Calculated properties

compound, symmetry, system, theory, remark, result
amorphous In-Zn oxide (In:Zn = 2:1), -, "In atom (bonded to 5 O; 3.74 Å from the defect) at an O vacancy (charge 0; the missing O was bonded to 3 In and 1 Zn; nearest metals In at 1.6 Å, Zn at 1.8 Å, In at 2.0 Å, In at 2.9 Å and In at 3.7 Å)", LAK on r2SCAN geometries, "such values missed their lab check, which had only other elements; a learned potential made the glass; includes a lasting rearrangement of the glass; the sign means little, as η is near 1", quadrupole coupling C_Q of ¹¹⁵In -200 MHz
Ta at the fcc Cu Σ7(111) twist grain boundary, -, one impurity atom per 1.16 nm², RPBE, only its sign in r2SCAN was checked against measurements, Rice-Wang change in the work of separation per solute atom (negative if embrittling) (solute at its most stable site on either fracture surface) 0.02 eV
monoclinic HfO₂, "P2₁/c, No. 14", "complex formed by substitutional Nb on the Hf site and substitutional In on the Hf site (NbHf–InHf), charge 0, atom: Nb with 7 O at 1.88 to 2.27 Å, part of the defect", HSE06 ΔSCF on r2SCAN geometries, "such values missed their lab check, which had only other elements", core-level Nb 3d binding-energy shift (relative to Nb on Hf's site at charge +1) -0.34 eV
"surface SiH₃CH₃ splitting into CH₃ and SiH₃, all adsorbed, on Ru/Si-terminated CsCl-type RuSi(110) precovered with 14.4 Si per nm²", -, simulation cell of 0.97 nm² in the surface plane, rev-vdW-DF2, "not checked against measurements; the surface itself rearranges; the layer rearranges into a higher form than its reference, and a lower one may exist", reaction energy (each species adsorbed separately) -0.45 eV
H2O2 adsorbed on bare hexagonal La2O3(0001), -, "coverage 0.83 per nm², intact", RPBE-D3//r2SCAN+rVV10, "at best metastable, as a reacted form is lower in r2SCAN+rVV10", adsorption energy (negative if bound) -0.62 eV
"CoCp2 adsorbed on GaN(0001), with NH2 on three in four of the top Ga atoms and NH3 on the rest", -, "adsorbed as the whole molecule, 0.95 per square nanometre", r2SCAN+rVV10, the slab has an unscreened polarization field, shortest nonbonded distance from adsorbate C to surface H 2.58 Å; largest change in Co-C bond length on adsorption -0.051 Å; largest change in C-C bond length on adsorption 0.027 Å
gaseous LaCl2(NEtMe), -, name: dichloro(ethylmethylamido)lanthanum, binary-encounter-Bethe (BEB) theory on G0W0 levels//ωB97X-D3(BJ), not checked against measurements, total electron-impact ionization cross section at 10 eV 0.252 Å²; total electron-impact ionization cross section at 12 eV 1.39 Å²; total electron-impact ionization cross section at 15 eV 4.67 Å²; total electron-impact ionization cross section at 20 eV 10.2 Å²; total electron-impact ionization cross section at 30 eV 17.5 Å²; total electron-impact ionization cross section at 50 eV 23.4 Å²
C, Fd-3m, "Al on C's site next to N on C's site, charge -1, spin 1/2, about Cs symmetry, nucleus: C with 4 C at 1.49 to 1.55 Å, 1.49 Å from the atom with the most spin, mean of 2 alike", DD-PBE0 on HSE06 geometries, -, isotropic ¹³C hyperfine coupling a -23.2 MHz; axial ¹³C hyperfine coupling b (A∥ = a + 2b) 0.99 MHz; net spin on the atom (in its Voronoi cell) 0.000 electrons
wurtzite AlN, "P6₃mc, No. 186", "complex formed by a N monovacancy and substitutional Ge on the Al site (VN–GeAl), total spin moment of 1 μB in the +1 charge state and 0 μB in the 0 charge state", r2SCAN meta-GGA, such values missed their lab check, "relaxation energy (charge +1, from the geometry of charge 0) 0.78 eV; Huang Rhys factor (charge +1, from the geometry of charge 0) 16; effective phonon energy (charge +1, along the +1/0 configuration coordinate) 41 meV; relaxation energy (charge 0, from the geometry of charge +1) 0.81 eV; Huang Rhys factor (charge 0, from the geometry of charge +1) 15; effective phonon energy (charge 0, along the +1/0 configuration coordinate) 44 meV"
solid Hf(C11H20N3)(iPr-guan)(NMe2)2 (C11H20N3 has SMILES CC(C)(C)n1ccn(C(C)(C)C)c1=[N-]), -, "molecular crystal, sp. gr. P212121, primitive cell with 4 formula units, hypothetical packing borrowed from the Ti analogue", rev-vdW-DF2, this method missed its lab check on differences between like compounds; this functional's sublimation energies depend on the pseudopotentials, static sublimation energy (no vibrations) 148.9 kJ/mol; sublimation enthalpy at 298 K (estimated as the static energy minus 2RT) 143.9 kJ/mol; energy to separate the crystal into unrelaxed molecules 156.1 kJ/mol; energy change of a free molecule on relaxing from its shape in the crystal -7.2 kJ/mol
zinc-blende InP, "F4̄3m, No. 216", "substitutional As on the In site (AsIn), charge state +1, 1 unpaired electron", HSE06 (partly with r2SCAN force constants) + T-matrix, "not checked against measurements; the defect's scattering is probably a little low; a charged defect's resonance can depend on the cell's size; leaves out scattering by the defect's spin or reorientation; from a small supercell, whose images affect the defect strongly", "lowest resonant phonon-scattering frequency (sharp or broad, from the scattering phase shifts) 3.0 THz"
reaction NiCp(NO)* → Ni(NO)* + (Cp)* on Al-terminated Ni2Al3(10-11), -, -, optB88-vdW//rev-vdW-DF2, this method puts whole depositions too far uphill; a ligand is bound by another atom than usual, reaction energy (each species adsorbed separately) -0.65 eV